Calculated properties

intermetallic Zr3Pd2In (space group P4/mmm, No. 123) was studied in r2SCAN, where its reflectance (λ = 450 nm) equals 38 %, its reflectance (λ = 550 nm) equals 50 %, its reflectance (λ = 633 nm) equals 57 % and its reflectance (λ = 650 nm) equals 57 %. intermetallic LaSc3Au2 (space group Pmc2_1, No. 26) was studied in r2SCAN, where its reflectance (λ = 450 nm) equals 47 %, its reflectance (λ = 550 nm) equals 51 %, its reflectance (λ = 633 nm) equals 54 % and its reflectance (λ = 650 nm) equals 56 %. Within r2SCAN, barium zinc silicide (Ba3ZnSi3) (space group Imm2, No. 44) is found to have a reflectance (λ = 450 nm) of 40 %, a reflectance (λ = 550 nm) of 39 %, a reflectance (λ = 633 nm) of 37 % and a reflectance (λ = 650 nm) of 38 %. Within r2SCAN, Ru2La2Ge2C (space group C2/m, No. 12) is found to have a reflectance (λ = 450 nm) of 42 %, a reflectance (λ = 550 nm) of 46 %, a reflectance (λ = 633 nm) of 44 % and a reflectance (λ = 650 nm) of 44 %. intermetallic HfZr3Pt2 (space group P4mm, No. 99) was studied in r2SCAN, where its reflectance (λ = 450 nm) equals 57 %, its reflectance (λ = 550 nm) equals 59 %, its reflectance (λ = 633 nm) equals 63 % and its reflectance (λ = 650 nm) equals 62 %. Zn2PtIr2MgY3 (space group Amm2, No. 38) was studied in r2SCAN, where its reflectance (λ = 450 nm) equals 53 %, its reflectance (λ = 550 nm) equals 54 %, its reflectance (λ = 633 nm) equals 61 % and its reflectance (λ = 650 nm) equals 62 %. intermetallic Ag7Zn4Al (space group C2/m, No. 12) was studied in r2SCAN, where its reflectance (λ = 450 nm) equals 62 %, its reflectance (λ = 550 nm) equals 67 %, its reflectance (λ = 633 nm) equals 73 % and its reflectance (λ = 650 nm) equals 75 %. Ti3Ta2MoB4 (space group Amm2) was studied in r2SCAN, where its reflectance (λ = 450 nm) equals 49 %, its reflectance (λ = 550 nm) equals 53 %, its reflectance (λ = 633 nm) equals 54 % and its reflectance (λ = 650 nm) equals 53 %. intermetallic SrRhZnGa (space group R3m, No. 160) was studied in r2SCAN, where its reflectance (λ = 450 nm) equals 49 %, its reflectance (λ = 550 nm) equals 51 %, its reflectance (λ = 633 nm) equals 56 % and its reflectance (λ = 650 nm) equals 59 %. Within r2SCAN, La2Rh4PdAs3 (space group P-4m2) is found to have a reflectance (λ = 450 nm) of 45 %, a reflectance (λ = 550 nm) of 47 %, a reflectance (λ = 633 nm) of 51 % and a reflectance (λ = 650 nm) of 52 %. Within r2SCAN, intermetallic LaCoSn3 (space group I4mm, No. 107) is found to have a reflectance (λ = 450 nm) of 50 %, a reflectance (λ = 550 nm) of 53 %, a reflectance (λ = 633 nm) of 58 % and a reflectance (λ = 650 nm) of 59 %. intermetallic CaPdCuZn (space group R3m, No. 160) was studied in r2SCAN, where its reflectance (λ = 450 nm) equals 52 %, its reflectance (λ = 550 nm) equals 54 %, its reflectance (λ = 633 nm) equals 65 % and its reflectance (λ = 650 nm) equals 67 %. TlCuTeSe3 (space group Cmcm) was studied in r2SCAN+rVV10, where its reflectance (λ = 450 nm) equals 48 %, its reflectance (λ = 550 nm) equals 50 %, its reflectance (λ = 633 nm) equals 54 % and its reflectance (λ = 650 nm) equals 54 %. Hf3Ti3CoAs2 (space group P-62m) was studied in r2SCAN, where its reflectance (λ = 450 nm) equals 43 %, its reflectance (λ = 550 nm) equals 46 %, its reflectance (λ = 633 nm) equals 54 % and its reflectance (λ = 650 nm) equals 54 %. MgZn14Ga (space group Amm2) was studied in r2SCAN, where its reflectance (λ = 450 nm) equals 85 %, its reflectance (λ = 550 nm) equals 83 %, its reflectance (λ = 633 nm) equals 81 % and its reflectance (λ = 650 nm) equals 81 %. Within r2SCAN, intermetallic Pd3AuZn8 (space group C2/m, No. 12) is found to have a reflectance (λ = 450 nm) of 49 %, a reflectance (λ = 550 nm) of 59 %, a reflectance (λ = 633 nm) of 66 % and a reflectance (λ = 650 nm) of 68 %. Within r2SCAN, vanadium arsenide (V3As2) (space group P4/m, No. 83) is found to have a reflectance (λ = 450 nm) of 46 %, a reflectance (λ = 550 nm) of 47 %, a reflectance (λ = 633 nm) of 49 % and a reflectance (λ = 650 nm) of 49 %. Within r2SCAN, strontium zinc silicide (Sr3Zn2Si2) (space group C2/m, No. 12) is found to have a reflectance (λ = 450 nm) of 41 %, a reflectance (λ = 550 nm) of 42 %, a reflectance (λ = 633 nm) of 44 % and a reflectance (λ = 650 nm) of 44 %. intermetallic TiFeRuRh (space group F-43m, No. 216) was studied in r2SCAN, where its reflectance (λ = 450 nm) equals 61 %, its reflectance (λ = 550 nm) equals 57 %, its reflectance (λ = 633 nm) equals 59 % and its reflectance (λ = 650 nm) equals 59 %. Within r2SCAN, Mg8Ir2In (space group Cm) is found to have a reflectance (λ = 450 nm) of 64 %, a reflectance (λ = 550 nm) of 60 %, a reflectance (λ = 633 nm) of 62 % and a reflectance (λ = 650 nm) of 63 %. intermetallic La5Zn2In5 (space group C2/m, No. 12) was studied in r2SCAN, where its reflectance (λ = 450 nm) equals 57 %, its reflectance (λ = 550 nm) equals 59 %, its reflectance (λ = 633 nm) equals 59 % and its reflectance (λ = 650 nm) equals 59 %. Within r2SCAN, iron iridium zinc germanide (FeIr4Zn2Ge) (space group P4/mmm, No. 123) is found to have a reflectance (λ = 450 nm) of 51 %, a reflectance (λ = 550 nm) of 51 %, a reflectance (λ = 633 nm) of 51 % and a reflectance (λ = 650 nm) of 52 %. Within r2SCAN, intermetallic V3Co5 (space group Cmmm, No. 65) is found to have a reflectance (λ = 450 nm) of 56 %, a reflectance (λ = 550 nm) of 55 %, a reflectance (λ = 633 nm) of 56 % and a reflectance (λ = 650 nm) of 56 %. Within r2SCAN+rVV10, bismuth scandium telluride (BiSc5Te4) (space group Immm, No. 71) is found to have a reflectance (λ = 450 nm) of 30 %, a reflectance (λ = 550 nm) of 26 %, a reflectance (λ = 633 nm) of 27 % and a reflectance (λ = 650 nm) of 27 %. Within r2SCAN, intermetallic SrLa2Pd2 (space group P4/mbm, No. 127) is found to have a reflectance (λ = 450 nm) of 45 %, a reflectance (λ = 550 nm) of 54 %, a reflectance (λ = 633 nm) of 52 % and a reflectance (λ = 650 nm) of 52 %. Within r2SCAN, intermetallic YMg2Au4Zn (space group R-3m, No. 166) is found to have a reflectance (λ = 450 nm) of 66 %, a reflectance (λ = 550 nm) of 62 %, a reflectance (λ = 633 nm) of 66 % and a reflectance (λ = 650 nm) of 67 %. magnesium scandium sulfide (MgSc8S4) (space group I4/m, No. 87) was studied in r2SCAN, where its reflectance (λ = 450 nm) equals 41 %, its reflectance (λ = 550 nm) equals 45 %, its reflectance (λ = 633 nm) equals 44 % and its reflectance (λ = 650 nm) equals 44 %. Within r2SCAN, scandium magnesium carbide (Sc2MgC) (space group P6_3/mmc, No. 194) is found to have a reflectance (λ = 450 nm) of 40 %, a reflectance (λ = 550 nm) of 44 %, a reflectance (λ = 633 nm) of 48 % and a reflectance (λ = 650 nm) of 49 %. ZrNbMn2 (space group P4/mmm) was studied in r2SCAN, where its reflectance (λ = 450 nm) equals 46 %, its reflectance (λ = 550 nm) equals 50 %, its reflectance (λ = 633 nm) equals 52 % and its reflectance (λ = 650 nm) equals 51 %. intermetallic Mg2Ni3Zn (space group R-3m, No. 166) was studied in r2SCAN, where its reflectance (λ = 450 nm) equals 43 %, its reflectance (λ = 550 nm) equals 61 %, its reflectance (λ = 633 nm) equals 69 % and its reflectance (λ = 650 nm) equals 69 %. Within r2SCAN, ScNi2Al (space group P63/mmc) is found to have a reflectance (λ = 450 nm) of 45 %, a reflectance (λ = 550 nm) of 45 %, a reflectance (λ = 633 nm) of 47 % and a reflectance (λ = 650 nm) of 48 %. Within r2SCAN+rVV10, Sb8Se3 (space group R-3m) is found to have a reflectance (λ = 450 nm) of 65 %, a reflectance (λ = 550 nm) of 66 %, a reflectance (λ = 633 nm) of 62 % and a reflectance (λ = 650 nm) of 61 %.